## zincite (ZnO), Cr_Zn, charge +1, spin 3/2, about Cs symmetry, nucleus: Zn with 4 O at 1.95 to 2.05 Å, 3.21 Å from the atom with the most spin
r2SCAN on HSE06 geometries results
C_Q(⁶⁷Zn): 15.6 MHz
local spin population from Voronoi analysis: 0.002 electrons